First-principles data

monoclinic C32H16O6 (space group P21/c), pressure: 2 GPa; PET-OMAD-S+D3(BJ) (machine-learned potential) (remark: without LO-TO splitting); highest-frequency Γ mode without LO–TO splitting 3138 cm⁻¹
tetragonal ZnInAgGeTe4 (space group I-4); PET-OMAD-S (machine-learned potential) (remark: without LO-TO splitting); highest-frequency Γ mode without LO–TO splitting 174 cm⁻¹
orthorhombic Fe5V (space group Cmmm); PET-OMat-S (machine-learned potential) (remark: without LO-TO splitting); highest-frequency Γ mode without LO–TO splitting 307 cm⁻¹
monoclinic NaO2Br (space group C2/c); MACE-MPA-0 (machine-learned potential) (remark: without LO-TO splitting); highest-frequency Γ mode without LO–TO splitting 678 cm⁻¹
tetragonal GaAg2BaSe4 (space group I-42m); hybrid DFT (HSE06) (remark: without LO-TO splitting); highest-frequency Γ mode without LO–TO splitting 241 cm⁻¹
monoclinic VCoO4 (space group P2/c); SevenNet-l3i5 (machine-learned potential) (remark: without LO-TO splitting); highest-frequency Γ mode without LO–TO splitting 778 cm⁻¹
monoclinic Ge2Mg2S3Te (space group Cm); PET-MAD-S 1.6 (machine-learned potential) (remark: without LO-TO splitting); highest-frequency Γ mode without LO–TO splitting 303 cm⁻¹
tetragonal Al2Rh4MnCr (space group P4/mmm); SevenNet-l3i5 (machine-learned potential) (remark: without LO-TO splitting); highest-frequency Γ mode without LO–TO splitting 337 cm⁻¹